## single Hf adatom on a MoS₂ monolayer
r2SCAN+rVV10 results
remark: the adatom is metastable, as it's lower once it enters or rearranges the surface
nearest-neighbor S distance at the lowest-energy site: 2.27 Å
vertical adatom height in the most favourable adsorption site, referenced to the clean surface's outermost atom: 1.19 Å
net Bader charge at the lowest-energy adsorption site: 1.68 e
adatom local spin magnetic moment, magnitude, by Hirshfeld analysis at the energetically most favorable site: 0.00 μ_B